DFT results

IrHgIn2 [#136]
functional: hybrid DFT (HSE06)
calculated band gap: 0.00 eV

orthorhombic LaFeO3 [Pnma], (121) surface
functional: r2SCAN+U+rVV10
remark: perhaps lowered by a distortion
surface energy: 1.38 J/m²

NiCu26Ge3 [#6]
functional: DFT (PBEsol)
density: 9.15 g/cm³
energy above competing phases: 36 meV/atom
states at Fermi level: 0.31 per eV per atom

SrLaMgFeO6 [#146]
functional: r2SCAN+rVV10
magnetic moment: 0.00 μB per atom